Crystal, Symmetry, Case, Theory, Remark, Result
CrRu5, Cm, "neutral Ru vacancy (V_Ru) (site 2 of 5), 36-atom cell, Cr-rich growth conditions", HSE06 hybrid DFT, doubtful: it includes the strain energy of another functional's geometry, formation energy E_f 3.2 eV
Rh5Pt3, P4/mmm, -, HSE06 hybrid DFT, doubtful: it includes the strain energy of another functional's geometry, enthalpy of formation 0.0 eV/atom
double perovskite MgLa2GeO6, -, "Ge-site Li (Li_Ge), 1-in-4 replacement", DFT-LDA, -, total magnetic moment per cell 3 Bohr magnetons; max. atomic spin moment m_s 0.297 Bohr magnetons
Co2PdNi2(10-11) slab, R-3m, 4.4 Å thick film, r2SCAN+rVV10, -, "near-Fermi-level density of states (DOS, window half-width ≈ 0.2 eV) 0.769 states/eV per atom; spin polarization ratio near the Fermi energy -61.27 %; max. atomic spin moment m_s 2.099 Bohr magnetons"